Computed values

| crystal | case | theory | highest force resisting the escape of O from the surface [eV/Å] | O rise at F_max [Å] | off-normal flight angle at the point of O escape [°] | E_∥ of O as it clears the surface [eV] | total kinetic energy of the slab atoms at the moment the O comes clear [eV] | maximum slab-atom displacement d_max as the O clears the surface [Å] |
|---|---|---|---|---|---|---|---|---|
| pristine Ru(10-10) after an uptake of 1.1 O atoms nm⁻² | recoil ejection of O from the surface, kick along the outward normal to the O atom, which has 3 O-Ru bonds to the surface and is outermost, 0.92 nm² cell at 0 K, one trajectory after a recoil of 6.261 eV | r2SCAN molecular dynamics | 4.40 | 0.71 | 42 | 0.30 | 0.10 | 0.13 |